| formula | space group | method | result |
|---|---|---|---|
| BiFeO3 | R3m | r2SCAN+U | average Bader volume per Bi atom 19.2 Å³; average Bader volume per Fe atom 7.6 Å³; average Bader volume per O atom 12.7 Å³ |
| Fr6SnBr8 | R-3 | r2SCAN+rVV10 | average Bader volume per Fr atom 43.3 Å³; average Bader volume per Sn atom 23.7 Å³; average Bader volume per Br atom 43.2 Å³ |
| Cu5Sb2 | Ibam | r2SCAN meta-GGA | average Bader volume per Cu atom 12.5 Å³; average Bader volume per Sb atom 22.0 Å³ |
| BaAuAs | P63/mmc | r2SCAN+rVV10 | average Bader volume per Ba atom 26.1 Å³; average Bader volume per Au atom 27.5 Å³; average Bader volume per As atom 27.5 Å³ |
| Rb3Cu2PdF9 | C2 | r2SCAN+U | average Bader volume per Rb atom 22.4 Å³; average Bader volume per Cu atom 8.9 Å³; average Bader volume per Pd atom 14.1 Å³; average Bader volume per F atom 13.3 Å³ |
| Ta6VOs | I4/mmm | r2SCAN meta-GGA | average Bader volume per Ta atom 16.8 Å³; average Bader volume per V atom 11.9 Å³; average Bader volume per Os atom 22.6 Å³ |
| Li3SrVN3 | R-3 | r2SCAN meta-GGA | average Bader volume per Li atom 3.1 Å³; average Bader volume per Sr atom 17.4 Å³; average Bader volume per V atom 10.9 Å³; average Bader volume per N atom 19.5 Å³ |
| Ca3Ir4Ge4 | Immm | r2SCAN meta-GGA | average Bader volume per Ca atom 13.3 Å³; average Bader volume per Ir atom 25.1 Å³; average Bader volume per Ge atom 18.7 Å³ |
| La3Mg3PtIn2 | P-62m | r2SCAN meta-GGA | average Bader volume per La atom 26.3 Å³; average Bader volume per Mg atom 9.9 Å³; average Bader volume per Pt atom 47.1 Å³; average Bader volume per In atom 44.2 Å³ |
| U6Co | I4/mcm | r2SCAN meta-GGA | average Bader volume per U atom 20.2 Å³; average Bader volume per Co atom 13.5 Å³ |
| ScTiCoRu | P4mm | r2SCAN meta-GGA | average Bader volume per Sc atom 10.2 Å³; average Bader volume per Ti atom 9.7 Å³; average Bader volume per Co atom 18.3 Å³; average Bader volume per Ru atom 21.4 Å³ |
| Tl2MnNp2Se6 | C2/m | r2SCAN+rVV10 | average Bader volume per Tl atom 31.9 Å³; average Bader volume per Mn atom 13.2 Å³; average Bader volume per Np atom 20.2 Å³; average Bader volume per Se atom 33.8 Å³ |
| Ta7Nb2Pd | P-1 | r2SCAN meta-GGA | average Bader volume per Ta atom 17.7 Å³; average Bader volume per Nb atom 16.9 Å³; average Bader volume per Pd atom 19.2 Å³ |
| K2EuMgSb2 | Pmc21 | r2SCAN+rVV10 | average Bader volume per K atom 23.3 Å³; average Bader volume per Eu atom 23.7 Å³; average Bader volume per Mg atom 8.6 Å³; average Bader volume per Sb atom 57.8 Å³ |
| SrCoN | P42/mmc | r2SCAN meta-GGA | average Bader volume per Sr atom 17.5 Å³; average Bader volume per Co atom 18.9 Å³; average Bader volume per N atom 14.3 Å³ |
| Mo2Pd6Pt | C2/m | r2SCAN meta-GGA | average Bader volume per Mo atom 13.2 Å³; average Bader volume per Pd atom 15.1 Å³; average Bader volume per Pt atom 17.3 Å³ |
| CsCuS4 | P212121 | r2SCAN+rVV10 | average Bader volume per Cs atom 36.5 Å³; average Bader volume per Cu atom 13.7 Å³; average Bader volume per S atom 25.6 Å³ |
| Ra2HfSe4 | I4/mmm | r2SCAN+rVV10 | average Bader volume per Ra atom 32.6 Å³; average Bader volume per Hf atom 12.8 Å³; average Bader volume per Se atom 36.4 Å³ |
| CsBaCrCl6 | P312 | r2SCAN+U+rVV10 | average Bader volume per Cs atom 39.4 Å³; average Bader volume per Ba atom 28.1 Å³; average Bader volume per Cr atom 9.2 Å³; average Bader volume per Cl atom 34.4 Å³ |
| CaMnO3 | R-3 | r2SCAN+U | average Bader volume per Ca atom 11.5 Å³; average Bader volume per Mn atom 6.9 Å³; average Bader volume per O atom 13.1 Å³ |
| Pb2Gd2O7 | Fd-3m | r2SCAN meta-GGA | average Bader volume per Pb atom 14.2 Å³; average Bader volume per Gd atom 14.8 Å³; average Bader volume per O atom 13.9 Å³ |
| La2Al3Sn | Pmm2 | r2SCAN meta-GGA | average Bader volume per La atom 25.2 Å³; average Bader volume per Al atom 23.0 Å³; average Bader volume per Sn atom 38.2 Å³ |
| ZrVIr | Amm2 | r2SCAN meta-GGA | average Bader volume per Zr atom 14.3 Å³; average Bader volume per V atom 13.6 Å³; average Bader volume per Ir atom 21.8 Å³ |
| Ba2Mg3GaSn4 | P-4m2 | r2SCAN meta-GGA | average Bader volume per Ba atom 30.0 Å³; average Bader volume per Mg atom 8.3 Å³; average Bader volume per Ga atom 24.7 Å³; average Bader volume per Sn atom 44.6 Å³ |